First-principles data

A 2D form of BiCaBS4 (space group C2/m, #12) (1L nanosheet) was studied in HISS+SOC, where its CBM effective mass equals 0.59 m_0.
AuAsTe (space group Cm, #8) was studied in r²SCAN (remark: doubtful: it includes the strain energy of another functional's geometry), where its formation enthalpy equals -0.01 eV/atom.
Within OFR2, Au substituting for Ni in Ti3Ni4Ge2Si2 (space group C2/m) (1 in 12) (remark: doubtful: it includes the strain energy of another functional's geometry) is found to have an energy of substitution of 1.66 eV.
Within r²SCAN, BaLaAsSe (space group R3m) is found to have a c44 of 37.35 GPa, a Poisson's ratio (Voigt–Reuss–Hill average) of 0.248, a v_L (polycrystal) of 4.127 km/s, a shear sound speed (polycrystalline) of 2.388 km/s and a θ_D^el of 245.6 K.